{"compound": "hexagonal Au1 Cu3 Sn4", "space_group": "P6̄m2", "method": "PET-OMAD-S (machine-learned potential)", "formation energy [eV/atom]": -0.11}
{"compound": "Cd1 I2", "system": "isolated sheet, under an in-plane biaxial strain of +0.8%", "method": "LDA", "ionization potential [eV]": 6.54}
{"compound": "orthorhombic Cr1 O3 Y1", "space_group": "Pnma", "system": "(100) in-plane biaxial strain of +2%", "method": "revTPSS", "remark": "not the ground state", "magnetic moment [μB/atom]": 0.60}
{"compound": "tetragonal In1 N3 Sc1 Y1", "space_group": "I4mm", "system": "(100) in-plane biaxial strain of +2%", "method": "PBEsol", "remark": "doubtful", "electron effective mass [m_e]": 0.28}